First-principles data

a learned potential, on a structure that it relaxed and DFT didn't predicts that orthorhombic YMg2In3 (Cmmm, #65) (partner: Al(111)) has a work of adhesion to Al(111) by a learned potential, on a structure that it relaxed and DFT didn't of 1.63 J/m², a wetting ratio with Al(111) by a learned potential, on a structure that it relaxed and DFT didn't of 0.76 and an energy of the interface with Al(111) by a learned potential, on a structure that it relaxed and DFT didn't of 0.36 J/m².